DFT-r2SCAN predicts that C-type InP$_{3}$O$_{9}$ has a bulk modulus −V(∂P/∂V) of 49.9 GPa.

DFT-r2SCAN gives Lu5Rh3 (P63/mcm) a bulk modulus −V(∂P/∂V) of 89.6 GPa.